r2SCAN+rVV10 gives Y4Se7 (space group P-42m, No. 111) a net moment of 0.00 μB per atom.
r²SCAN predicts that TaNi3 (space group Pmmn, No. 59) has a net moment of 0.00 μB per atom.
r²SCAN gives indium antimony telluride (space group Immm, No. 71) a net moment of 0.00 μB per atom.
r²SCAN predicts that CsMo6Se7 (space group R-3) has a net moment of 0.00 μB per atom.
r²SCAN predicts that RuTa2O7F (space group Cmmm, No. 65) has a net moment of 0.00 μB per atom.
r2SCAN+rVV10 predicts that Th5Sn4 (space group P63/mcm, No. 193) has a net moment of 0.00 μB per atom.
r²SCAN gives Pb2MgO5 (space group Cmcm, No. 63) a net moment of 0.00 μB per atom.
r²SCAN gives LaMoO4 (space group C2/c, No. 15) a net moment of 0.00 μB per atom.
r²SCAN predicts that K3Cd2SbO6 (space group C2/m, No. 12) has a net moment of 0.00 μB per atom.
r²SCAN gives Mo9Se11 (space group Cmcm) (remark: the magnetic order is undecided) a net moment of 0.00 μB per atom.
r²SCAN predicts that Ta2Cu (space group I4/mcm) has a net moment of 0.00 μB per atom.
r²SCAN predicts that CsPd2O3 (space group R-3m, No. 166) has a net moment of 0.00 μB per atom.
GGA-PBEsol predicts that cementite-type Pd3P has a net moment of 0.00 μB per atom.
r²SCAN predicts that NaPt2Se3 (space group P63mc, No. 186) has a net moment of 0.00 μB per atom.
GGA-PBEsol gives Zr5N6 (space group C2/m, No. 12) a net moment of 0.00 μB per atom.
r²SCAN predicts that Er2Ti2O7 (space group Fd-3m) (remark: 4f moments left out) has a net moment of 0.00 μB per atom.
r2SCAN+rVV10 predicts that caesium silver bismuth bromide (space group Fm-3m, No. 225) has a net moment of 0.00 μB per atom.
r²SCAN predicts that La3FeO6 (space group Cmc21) has a net moment of 0.50 μB per atom.
r²SCAN gives YSiB (space group P-6m2, No. 187) a net moment of 0.00 μB per atom.
r2SCANh predicts that CeZr6O14 (space group Pmm2, No. 25) has a net moment of 0.00 μB per atom.
r²SCAN gives SrAuGa (space group Imm2, No. 44) a net moment of 0.00 μB per atom.
r2SCAN+rVV10 gives TlThF5 (space group P21/c, No. 14) a net moment of 0.00 μB per atom.
r²SCAN predicts that K7P (space group C2/c, No. 15) (remark: the magnetic order is undecided) has a net moment of 0.09 μB per atom.
r²SCAN predicts that Sc2UO6 (space group P42/mnm) has a net moment of 0.00 μB per atom.
r²SCAN predicts that ZrNbB4 (space group P6/mmm, No. 191) has a net moment of 0.00 μB per atom.
r2SCAN+U predicts that Sr2MnGe2O7 (space group P-421m, No. 113) has a net moment of 0.00 μB per atom.
r²SCAN predicts that Zr4CuGe (space group I422, No. 97) has a net moment of 0.00 μB per atom.
r²SCAN gives Ba2Zn3F10 (space group C2/m, No. 12) a net moment of 0.00 μB per atom.
HSE06+D3 predicts that GST-124 (space group R-3m, No. 166) has a net moment of 0.00 μB per atom.
r²SCAN gives γ-molybdenum monocarbide (space group P-6m2, No. 187) a net moment of 0.00 μB per atom.
r²SCAN predicts that Zr4Zn2O (space group P4/mmm) has a net moment of 0.00 μB per atom.
r2SCAN+U predicts that SrMnO2I (space group Cmcm, No. 63) has a net moment of 0.00 μB per atom.